First-principles data

CaC2-type LuC2 (space group I4/mmm) was studied in r²SCAN, where its CIE 1976 lightness (L*) equals 97 and its smallest eigenvalue of the plasma frequency tensor equals 6.87 eV. ordered Ba0.5Sr0.5NbO3 (space group P4/mmm) was studied in r²SCAN, where its CIE 1976 lightness (L*) equals 60, its redness (a*) equals 58, its yellowness (b*) equals 57, its smallest eigenvalue of the plasma frequency tensor equals 4.65 eV, its localised surface plasmon Q factor (−ε_1/ε_2) for 633 nm light equals 4.41 and its average interband ε_2 from 800 to 2500 nm equals 0.4.